DFT results

formula & space group & case & method & result \\
\hline
Al2FeMn & Cmcm & - & r²SCAN & density of states N(E) averaged over approximately EF ± 0.2 eV 0.572 states/eV per atom; spin polarization near the Fermi level -73.38 %; largest local magnetic moment (spin contribution) 2.973 μ_B \\
Pd5Fe (010) & Cmmm & film 11.4 angstroms in thickness & GGA-PBEsol & vacuum work function 5.04 eV \\
CaNb2Ir2 & I4/mmm & - & r²SCAN & compression modulus 157 GPa \\
Pd2AuBi4 & R-3m & neutral Pd-on-Au antisite, 28-atom cell, from the pure elements & r²SCAN & defect formation enthalpy ΔHf -0.29 eV \\